We ran HSE on MgCd$_4$Se$_5$ [I-4, no. 82] (on the lattice of MgCd4S5) and found that its calculated band gap is 2.3 eV. We ran RS-DDH on alpha-Rb2Te [Pnma] and found that its calculated band gap is 3.4 eV. In the lab, Rb2Te (phase not stated) shows a band gap of 3.3 eV.